Simulation summary

BaF2(111) grown on TaC(100) was studied in r2SCAN+rVV10 (remark: an idealized interface; this method failed its lab check), where its relaxed-ion inverse interface capacitance equals -2.1 m²/F and its added EOT (electronic + ionic response) equals -0.7 Å.
Cr3Si on Ge(001) was studied in r2SCAN with HSE06 band edges, where its electron Schottky barrier equals 0.49 eV and its hole Schottky barrier equals 0.16 eV.
ZrRh3(100) grown on Sr2Si(001) was studied in r2SCAN+rVV10 (remark: this method failed a lab check: work of separation), where its interfacial work of separation equals 2.80 J/m^2.
the Rh2P(111)/MgBe2N2(0001) interface was studied in r2SCAN+rVV10 with HSE06 band edges (remark: this method failed a lab check: a barrier's change between two metals on one substrate), where its electron Schottky barrier equals 3.98 eV and its hole Schottky barrier equals 1.45 eV.
SrTl(110) grown on LiB3O5(100) was studied in r2SCAN+rVV10, where its closest atomic contact across the interface equals 2.42 Å and its interfacial dipole equals 0.06 eV.
Within a dielectric-dependent hybrid + SOC, the SrZrO3/LaSc0.75In0.25O3 heterojunction on SrZrO3(001) (remark: this method failed a lab check: barrier for electrons) is found to have a conduction band offset E_c(second layer) − E_c(first layer) of 0.965 eV.
Within r2SCAN+rVV10 with HSE06 band edges, a GeI2/MoTe2 van der Waals heterostructure (remark: this method failed a lab check: barrier for holes) is found to have a valence band offset E_v(bottom layer) − E_v(top layer) of 1.197 eV.
Within r2SCAN+rVV10, NbSe2(0001) grown on Ca2GeO4(101) (remark: this method failed a lab check: work of separation) is found to have an interfacial work of separation of 0.46 J/m^2.